We ran scalar-relativistic Hartree-Fock on an isolated I⁰–W⁰ atom pair (lowest state identified, spin-unrestricted SCF) (remark: unlike r2SCAN's) and found that its net number of unpaired spins at a separation of 0.5 Å is 3, its net number of unpaired spins at a separation of 0.9 Å is 3, its net number of unpaired spins at a separation of 1 Å is 3, its net number of unpaired spins at a separation of 1.1 Å is 3, its net number of unpaired spins at a separation of 1.3 Å is 3 and its net number of unpaired spins at a separation of 1.4 Å is 5. We ran r²SCAN on the Σ5 (310)[001] symmetric tilt grain boundary in fluorite CoSi2 (remark: not checked against measurements; a lower structure may exist) and found that its specific grain boundary energy is 1.29 J m-2 and its interfacial excess volume per unit area is 0.22 angstrom. We ran scalar-relativistic r2SCAN on an isolated pair of neutral La and Bi atoms (lowest electronic state found, spin-unrestricted) and found that its ⟨S²⟩ value at R = 0.4 Å is 2.00, its ⟨S²⟩ value at R = 0.45 Å is 2.00, its ⟨S²⟩ value at R = 0.5 Å is 2.00, its ⟨S²⟩ value at R = 0.6 Å is 2.01, its ⟨S²⟩ value at R = 0.7 Å is 3.02 and its ⟨S²⟩ value at R = 0.8 Å is 2.01. When the reaction [C11H19O2]* + Ru(EtCp)2 → EtCp* + [C11H19O2]Ru(EtCp) (Ru(EtCp)2 = bis(ethylcyclopentadienyl)ruthenium) at a full inhibitor layer of 2,2,6,6-tetramethyl-3,5-heptanedione (enol) (bound by Hthd + NH2* → C11H19O2* + NH3; 1.7 per nm²), less one molecule per cell, on amorphous Si3N4 with 4.3 NH2 and 4.3 NH per nm² (1.16 nm² cell, gas at 10 Pa) is calculated with transition-state theory on rev-vdW-DF2//r2SCAN+rVV10 (remark: not checked against measurements; crowded by its periodic images; from a constrained structure, not a true saddle; its edge-sharing tetrahedra may be unusually reactive; one patch of a glass that a learned potential made; the final products' energy is unknown; the reference layer relaxed to a lower form; the slab has a lower form; with estimated vibrations), the common logarithm of the net per-site reaction rate in s⁻¹ at 150 °C, competition from other reactions ignored is -76.6, the common logarithm of the net per-site reaction rate in s⁻¹ at 250 °C, competition from other reactions ignored is -62.2 and the common logarithm of the net per-site reaction rate in s⁻¹ at 350 °C, competition from other reactions ignored is -52.5.